Relaxed structures from a DFT study of interstitial Ni at the Ga core of the 90° Shockley partial in GaP (F-43m)

They can include metastable forms and reference structures, such as a clean host or a free molecule. Learned potentials proposed many of the starting structures, and made any amorphous part.

The defect in the dipole's cell (Ga288NiP288, charge +1, net moment 1 μB), relaxed in r2SCAN:
577
Lattice="18.8726 -18.9398 0.0166 21.1277 18.9398 -0.0294 0 0 15.4207" pbc="T T T"
Ga 17.304 -12.222 0.009
P 10.559 -9.861 0.018
P 17.276 -9.857 0.007
P 23.92 -9.841 0.004
Ga 19.506 -9.071 0.007
P 19.545 -6.707 0.008
P 26.158 -6.72 0.006
Ga 28.375 -5.965 0.024
Ga 8.26 -5.891 0.009
Ga 15.1 -5.904 0.002
Ga 21.773 -5.916 0.006
P 34.83 -3.651 -0.008
P 21.898 -3.551 0.003
P 28.439 -3.598 0.018
P 15.226 -3.541 0.001
Ga 3.645 -2.763 0.001
Ga 17.499 -2.758 0.004
Ga 24.128 -2.756 -0.004
P 3.273 -0.409 0.034
P 17.84 -0.409 0.005
Ga 7.575 0.384 0.011
P 34.079 2.712 0.002
P 20.339 2.758 0
P 13.815 2.893 0
Ga 16.015 3.609 0.005
Ga 22.58 3.561 -0.004
Ga 36.304 3.562 -0.015
P 16.074 5.949 0.011
P 22.684 5.92 0
P 29.432 5.862 0.032
Ga 18.281 6.72 0.002
Ga 24.924 6.7 0.003
Ga 31.677 6.685 -0.002
P 11.667 9.043 -0.004
P 18.295 9.071 0.005
P 24.955 9.066 -0.003
Ga 13.876 9.808 0.03
Ga 20.505 9.864 -0.005
Ga 27.19 9.857 0.007
P 20.461 12.224 -0.011
P 27.161 12.226 -0.012
Ga 16.047 12.941 -0.005
Ga 22.675 13.014 -0.016
Ga 18.121 16.147 -0.024
Ga 29.417 3.473 0.088
P 13.85 12.154 0.071
Ga 30.659 -2.896 0.225
Ga 13.464 0.593 0.219
P 31.262 -0.603 0.749
Ga 11.203 0.534 1.145
P 33.328 -0.603 1.64
P 11.76 -3.425 1.797
P 10.544 2.866 1.827
P 16.321 -16.172 1.931
Ga 18.538 -15.371 1.935
P 18.427 -13.013 1.934
P 25.038 -12.985 1.916
Ga 13.913 -12.255 1.938
Ga 20.643 -12.224 1.933
P 13.909 -9.868 1.932
P 20.612 -9.864 1.932
P 27.218 -9.865 1.921
Ga 16.155 -9.071 1.937
Ga 22.825 -9.07 1.933
Ga 29.438 -9.143 1.933
Ga 9.44 -9.035 1.948
P 29.43 -6.809 1.939
P 16.196 -6.698 1.941
P 22.857 -6.713 1.932
P 9.449 -6.638 1.932
Ga 18.444 -5.916 1.936
Ga 25.073 -5.939 1.93
Ga 11.708 -5.819 1.875
P 18.573 -3.551 1.941
P 25.168 -3.577 1.924
P 4.811 -3.543 1.938
Ga 33.749 -2.925 1.932
Ga 27.381 -2.825 1.939
Ga 14.119 -2.706 1.908
Ga 20.822 -2.75 1.928
P 27.708 -0.465 1.868
P 21.149 -0.397 1.91
Ga 4.399 0.403 1.941
Ga 23.413 0.405 1.859
Ga 37.751 0.409 1.889
P 4.067 2.762 1.914
P 17.045 2.76 1.934
P 23.7 2.757 1.913
Ga 32.837 3.433 1.93
Ga 25.98 3.521 1.92
Ga 6.235 3.611 1.883
Ga 19.262 3.557 1.931
Ga 12.739 3.662 1.923
P 32.793 5.836 1.917
P 19.362 5.916 1.93
P 26.056 5.894 1.924
P 12.76 5.989 1.932
Ga 8.363 6.737 1.877
Ga 14.98 6.713 1.939
Ga 21.582 6.714 1.928
P 21.612 9.076 1.925
P 28.334 9.062 1.936
Ga 17.187 9.841 1.934
Ga 23.838 9.867 1.923
P 17.147 12.194 1.932
P 23.806 12.232 1.915
Ga 19.344 12.999 1.919
Ga 26.033 13.032 1.917
P 19.231 15.358 1.904
Ga 21.423 16.166 1.899
P 21.105 18.528 1.898
Ga 31.626 -6.059 2.042
Ga 7.04 -2.71 1.955
P 6.673 -0.358 2.028
P 14.645 -0.386 1.985
Ga 16.849 0.398 1.957
Ga 28.311 6.671 1.964
P 14.983 9.055 1.954
P 30.491 2.653 2.066
P 31.586 -3.721 2.174
Ga 29.86 0.363 2.377
Ni 9.831 1.175 3.091
P 11.322 -0.389 3.548
Ga 26.603 0.383 3.747
Ga 34.297 0.385 3.713
P 12.814 -6.636 3.832
Ga 24.119 -2.768 3.848
Ga 10.709 -2.684 3.783
P 3.301 -0.409 3.849
P 24.396 -0.411 3.822
P 36.593 -0.417 3.756
Ga 1.069 0.403 3.834
P 34.05 2.735 3.835
P 13.747 2.774 3.84
P 7.277 2.893 3.842
Ga 22.594 3.557 3.845
Ga 36.298 3.551 3.822
Ga 9.47 3.7 3.831
P 22.697 5.922 3.85
P 9.465 6.023 3.816
Ga 24.937 6.71 3.85
P 24.975 9.085 3.847
P 20.456 12.214 3.846
P 27.214 12.282 3.841
Ga 22.669 13.008 3.841
P 22.551 15.368 3.828
Ga 18.122 16.167 3.823
P 19.649 -16.177 3.86
Ga 21.851 -15.376 3.861
P 15.068 -13.026 3.86
P 21.744 -13.021 3.86
Ga 17.301 -12.23 3.86
Ga 23.945 -12.227 3.856
P 10.559 -9.87 3.87
P 17.278 -9.866 3.86
P 23.908 -9.877 3.858
Ga 19.507 -9.078 3.859
Ga 26.115 -9.113 3.852
Ga 12.793 -9.031 3.852
P 26.117 -6.774 3.858
P 19.548 -6.715 3.859
Ga 28.336 -6.092 3.865
Ga 15.081 -5.878 3.866
Ga 21.773 -5.918 3.857
Ga 8.331 -5.796 3.865
P 28.329 -3.771 3.853
P 21.894 -3.557 3.853
P 34.839 -3.623 3.877
P 15.181 -3.505 3.875
P 8.335 -3.379 3.86
Ga 3.632 -2.769 3.857
Ga 17.476 -2.742 3.866
P 17.834 -0.394 3.917
Ga 13.545 0.41 3.885
Ga 20.091 0.403 3.868
P 27.076 2.713 3.872
P 20.352 2.759 3.854
Ga 15.965 3.55 3.858
P 16.048 5.908 3.865
P 29.427 5.856 3.917
Ga 18.262 6.695 3.857
Ga 31.678 6.673 3.854
Ga 11.68 6.751 3.859
P 11.666 9.082 3.862
P 18.286 9.052 3.858
Ga 13.888 9.804 3.889
Ga 20.496 9.853 3.853
Ga 27.215 9.893 3.856
P 13.868 12.139 3.928
Ga 16.049 12.959 3.866
Ga 7.697 0.562 3.978
Ga 29.401 3.467 3.985
Ga 30.445 -2.925 4.103
P 29.878 -0.617 4.646
Ga 10.131 0.601 5.376
P 27.804 -0.608 5.514
P 33.419 -0.468 5.688
Ga 37.726 0.4 5.694
P 21.116 18.538 5.724
P 16.301 -16.179 5.781
Ga 18.526 -15.381 5.785
P 18.418 -13.02 5.789
P 25.04 -12.974 5.798
Ga 13.947 -12.217 5.787
Ga 20.637 -12.232 5.789
P 20.605 -9.871 5.789
P 27.219 -9.851 5.785
P 13.926 -9.844 5.777
Ga 16.168 -9.062 5.785
Ga 22.818 -9.078 5.784
Ga 29.436 -9.117 5.809
Ga 9.439 -9.039 5.798
P 29.43 -6.781 5.814
P 16.208 -6.697 5.78
P 22.845 -6.723 5.786
P 9.448 -6.643 5.794
Ga 25.061 -5.964 5.786
Ga 18.453 -5.916 5.785
Ga 11.707 -5.834 5.781
P 4.805 -3.553 5.778
P 18.583 -3.556 5.782
P 25.134 -3.611 5.784
P 11.76 -3.44 5.777
Ga 27.343 -2.916 5.763
Ga 20.83 -2.755 5.782
Ga 33.731 -2.833 5.789
Ga 7.028 -2.715 5.775
Ga 14.085 -2.682 5.822
P 6.558 -0.373 5.805
P 21.159 -0.403 5.788
Ga 4.335 0.405 5.781
Ga 16.688 0.403 5.835
Ga 23.389 0.415 5.768
P 4.067 2.768 5.776
P 17.028 2.756 5.79
P 23.684 2.766 5.781
P 10.54 2.887 5.752
Ga 19.257 3.547 5.779
Ga 25.948 3.549 5.775
Ga 32.92 3.54 5.802
Ga 6.236 3.622 5.802
Ga 12.755 3.609 5.781
P 19.359 5.911 5.783
P 26.045 5.914 5.785
P 32.842 5.907 5.779
P 12.761 5.953 5.776
Ga 8.366 6.75 5.76
Ga 14.975 6.704 5.797
Ga 21.582 6.706 5.777
Ga 28.297 6.695 5.819
P 14.983 9.048 5.814
P 21.613 9.07 5.778
P 28.329 9.077 5.791
Ga 17.19 9.831 5.786
Ga 23.839 9.86 5.775
P 17.156 12.182 5.783
P 23.805 12.226 5.767
Ga 19.347 13.006 5.771
Ga 26.032 13.024 5.765
P 19.232 15.369 5.755
Ga 21.427 16.174 5.754
Ga 31.636 -6.046 5.868
P 14.384 -0.327 5.94
P 30.685 2.7 5.926
P 31.604 -3.705 5.951
Ga 31.284 0.406 6.23
P 9.77 -0.404 7.449
Ga 10.412 -2.713 7.622
P 24.549 -0.409 7.634
Ga 26.854 0.386 7.584
Ga 34.534 0.372 7.568
P 19.641 -16.178 7.713
Ga 21.843 -15.377 7.718
P 15.072 -13.014 7.718
P 21.748 -13.015 7.716
Ga 17.304 -12.222 7.719
Ga 23.94 -12.186 7.715
P 10.559 -9.862 7.729
P 17.276 -9.857 7.717
P 23.92 -9.838 7.714
Ga 12.802 -9.057 7.709
Ga 19.507 -9.071 7.717
Ga 26.134 -9.067 7.712
P 12.843 -6.68 7.688
P 19.545 -6.707 7.717
P 26.158 -6.715 7.717
Ga 28.375 -5.963 7.735
Ga 8.263 -5.89 7.723
Ga 15.102 -5.904 7.71
Ga 21.774 -5.916 7.715
P 21.899 -3.551 7.713
P 28.439 -3.596 7.729
P 34.832 -3.648 7.702
P 8.176 -3.526 7.719
P 15.228 -3.542 7.706
Ga 3.658 -2.756 7.717
Ga 17.5 -2.757 7.712
Ga 24.129 -2.757 7.706
P 3.327 -0.398 7.74
P 17.837 -0.408 7.712
P 36.738 -0.423 7.653
Ga 1.065 0.399 7.703
Ga 20.07 0.404 7.696
P 27.113 2.732 7.677
P 34.079 2.713 7.711
P 7.336 2.795 7.704
P 20.34 2.759 7.71
P 13.827 2.89 7.723
Ga 16.019 3.612 7.721
Ga 22.58 3.562 7.706
Ga 36.305 3.563 7.694
Ga 9.492 3.664 7.69
P 22.685 5.921 7.71
P 29.432 5.862 7.743
P 9.461 5.994 7.683
P 16.08 5.952 7.724
Ga 11.677 6.723 7.704
Ga 18.285 6.723 7.713
Ga 24.925 6.702 7.713
Ga 31.677 6.685 7.709
P 11.67 9.057 7.708
P 18.299 9.075 7.716
P 24.956 9.068 7.708
Ga 13.88 9.815 7.743
Ga 20.509 9.868 7.706
Ga 27.192 9.86 7.718
P 20.466 12.229 7.7
P 27.164 12.23 7.701
Ga 16.049 12.944 7.705
Ga 22.681 13.02 7.695
P 22.569 15.381 7.682
Ga 18.123 16.148 7.686
Ga 7.573 0.421 7.758
Ga 29.416 3.473 7.799
P 13.852 12.16 7.782
Ga 30.659 -2.895 7.936
Ga 13.397 0.591 7.943
P 31.262 -0.602 8.459
Ga 11.183 0.592 9.026
P 33.328 -0.602 9.349
P 11.778 -3.44 9.504
P 16.322 -16.172 9.64
Ga 18.539 -15.371 9.643
P 18.427 -13.013 9.643
P 25.037 -12.975 9.628
Ga 13.914 -12.256 9.648
Ga 20.643 -12.224 9.643
P 13.91 -9.87 9.642
P 20.612 -9.864 9.642
P 27.216 -9.851 9.636
Ga 16.155 -9.071 9.647
Ga 22.825 -9.069 9.645
Ga 29.438 -9.137 9.647
P 22.856 -6.712 9.643
P 9.451 -6.637 9.646
Ga 18.444 -5.916 9.646
Ga 25.072 -5.937 9.643
Ga 11.712 -5.829 9.585
P 18.573 -3.55 9.65
P 25.167 -3.576 9.636
Ga 33.75 -2.924 9.643
Ga 20.822 -2.75 9.637
Ga 27.381 -2.825 9.65
Ga 14.13 -2.7 9.614
P 27.708 -0.465 9.579
P 21.149 -0.397 9.618
Ga 23.413 0.405 9.569
Ga 37.758 0.41 9.592
P 4.066 2.763 9.628
P 10.56 2.83 9.567
P 17.051 2.759 9.646
P 23.7 2.758 9.623
Ga 32.837 3.433 9.64
Ga 25.98 3.521 9.63
Ga 6.229 3.62 9.608
Ga 19.265 3.557 9.642
Ga 12.723 3.677 9.625
P 32.793 5.836 9.628
P 19.364 5.917 9.641
P 26.056 5.895 9.635
P 12.768 6.001 9.646
Ga 21.584 6.715 9.638
Ga 8.361 6.755 9.604
P 21.615 9.078 9.636
P 28.335 9.063 9.646
Ga 17.19 9.845 9.645
Ga 23.84 9.871 9.634
P 17.149 12.198 9.642
P 23.81 12.237 9.627
Ga 19.347 13.001 9.629
Ga 26.039 13.04 9.631
P 19.233 15.361 9.613
Ga 21.426 16.168 9.608
P 21.115 18.53 9.595
Ga 9.44 -9.034 9.66
P 29.431 -6.804 9.651
P 16.197 -6.698 9.65
P 4.822 -3.533 9.652
Ga 7.053 -2.692 9.683
P 14.642 -0.384 9.685
Ga 4.434 0.408 9.674
Ga 16.841 0.397 9.663
Ga 14.984 6.719 9.651
Ga 28.311 6.672 9.674
P 14.987 9.06 9.665
Ga 31.627 -6.057 9.753
P 6.717 -0.334 9.788
P 30.491 2.653 9.777
P 31.586 -3.719 9.884
Ga 29.86 0.363 10.088
P 11.333 -0.364 11.228
Ga 34.299 0.385 11.421
P 12.816 -6.639 11.543
Ga 10.753 -2.655 11.478
P 24.395 -0.41 11.533
P 36.596 -0.416 11.459
Ga 1.063 0.402 11.539
Ga 26.602 0.383 11.458
P 34.05 2.735 11.545
P 13.75 2.764 11.536
P 7.277 2.892 11.547
Ga 36.298 3.551 11.532
Ga 9.473 3.664 11.498
P 9.466 5.999 11.517
P 22.548 15.367 11.538
Ga 18.122 16.168 11.532
P 19.643 -16.177 11.57
Ga 21.845 -15.376 11.573
P 15.068 -13.026 11.57
P 21.741 -13.021 11.571
Ga 17.301 -12.23 11.569
Ga 23.943 -12.226 11.569
P 10.56 -9.87 11.581
P 17.277 -9.865 11.57
P 23.906 -9.875 11.57
Ga 19.507 -9.077 11.569
Ga 26.113 -9.11 11.568
Ga 12.794 -9.033 11.563
P 26.116 -6.771 11.571
P 19.547 -6.714 11.569
Ga 28.336 -6.091 11.578
Ga 15.083 -5.878 11.575
Ga 21.772 -5.918 11.568
Ga 8.335 -5.779 11.578
P 28.329 -3.771 11.564
P 21.893 -3.557 11.564
P 34.839 -3.623 11.586
P 15.182 -3.507 11.584
P 8.356 -3.362 11.576
Ga 3.628 -2.769 11.567
Ga 24.118 -2.768 11.559
Ga 17.476 -2.742 11.576
P 3.289 -0.41 11.554
P 17.836 -0.394 11.623
Ga 13.538 0.389 11.596
Ga 20.091 0.402 11.577
P 27.076 2.713 11.582
P 20.354 2.759 11.565
Ga 15.959 3.546 11.566
Ga 22.595 3.557 11.556
P 16.049 5.905 11.575
P 22.698 5.923 11.56
P 29.427 5.856 11.628
Ga 11.672 6.747 11.568
Ga 18.261 6.694 11.567
Ga 24.938 6.712 11.56
Ga 31.679 6.673 11.564
P 11.665 9.08 11.573
P 18.285 9.051 11.568
P 24.977 9.087 11.558
Ga 13.886 9.803 11.599
Ga 20.495 9.853 11.563
Ga 27.217 9.897 11.566
P 13.868 12.138 11.638
P 20.455 12.214 11.556
P 27.218 12.287 11.553
Ga 16.048 12.959 11.576
Ga 22.668 13.007 11.551
Ga 29.401 3.467 11.695
Ga 30.445 -2.925 11.814
Ga 7.713 0.584 11.777
P 29.878 -0.617 12.357
Ga 9.934 0.571 12.826
P 27.804 -0.608 13.225
P 33.422 -0.468 13.397
Ga 37.72 0.399 13.402
P 10.52 2.808 13.395
P 21.105 18.535 13.428
P 16.298 -16.18 13.492
Ga 18.523 -15.381 13.496
P 18.417 -13.02 13.5
P 25.036 -12.981 13.508
Ga 13.947 -12.216 13.499
Ga 20.636 -12.231 13.499
P 20.604 -9.87 13.5
P 27.219 -9.864 13.495
P 13.926 -9.843 13.489
Ga 16.168 -9.062 13.496
Ga 22.817 -9.078 13.496
Ga 29.434 -9.122 13.519
Ga 9.44 -9.037 13.507
P 29.43 -6.785 13.525
P 16.207 -6.696 13.492
P 22.844 -6.723 13.498
P 9.449 -6.641 13.503
Ga 25.06 -5.963 13.499
Ga 18.452 -5.916 13.496
Ga 11.707 -5.829 13.488
P 4.796 -3.561 13.487
P 18.582 -3.555 13.494
P 25.134 -3.61 13.496
P 11.762 -3.437 13.485
Ga 27.343 -2.916 13.474
Ga 20.829 -2.754 13.493
Ga 33.731 -2.834 13.499
Ga 7.013 -2.705 13.48
Ga 14.086 -2.69 13.534
P 6.471 -0.388 13.53
P 21.159 -0.402 13.499
Ga 4.282 0.397 13.51
Ga 16.7 0.403 13.543
Ga 23.389 0.415 13.479
P 4.055 2.764 13.486
P 17.028 2.756 13.498
P 23.684 2.766 13.491
Ga 19.257 3.546 13.49
Ga 25.948 3.549 13.485
Ga 32.92 3.54 13.512
Ga 6.228 3.613 13.49
Ga 12.718 3.576 13.462
P 12.752 5.929 13.48
P 19.358 5.909 13.494
P 26.045 5.914 13.495
P 32.843 5.907 13.489
Ga 8.368 6.733 13.458
Ga 14.964 6.692 13.503
Ga 21.581 6.704 13.488
Ga 28.297 6.695 13.529
P 14.978 9.039 13.523
P 21.611 9.067 13.488
P 28.33 9.077 13.501
Ga 17.185 9.826 13.495
Ga 23.837 9.857 13.485
P 17.152 12.178 13.493
P 23.801 12.221 13.477
Ga 19.343 13.003 13.481
Ga 26.026 13.02 13.474
P 19.228 15.366 13.465
Ga 21.422 16.172 13.463
Ga 31.635 -6.048 13.578
P 14.405 -0.336 13.642
P 30.686 2.7 13.636
P 31.604 -3.706 13.661
Ga 31.285 0.406 13.94
P 9.764 -0.407 15.013
Ga 10.396 -2.693 15.316
P 24.549 -0.409 15.345
Ga 26.853 0.386 15.295
Ga 34.534 0.37 15.28
Ga 9.459 3.617 15.312
P 19.636 -16.178 15.425
Ga 21.839 -15.376 15.426
P 15.071 -13.015 15.429
P 21.745 -13.015 15.427
Ga 23.94 -12.19 15.422
Ga 12.801 -9.053 15.42
Ga 26.135 -9.074 15.419
P 12.84 -6.674 15.399
P 8.168 -3.53 15.419
P 36.738 -0.425 15.365
Ga 1.031 0.397 15.418
Ga 20.072 0.403 15.409
P 27.113 2.732 15.387
P 7.313 2.764 15.397
P 9.462 5.957 15.379
Ga 11.673 6.706 15.403
P 22.559 15.374 15.392
